Compound & Symmetry & Theory & Lattice parameter a [Å] & Lattice constant c [Å] \\
\hline
MgMnCu2S4 & I-42m & GGA-PBEsol & 5.317 & 10.42 \\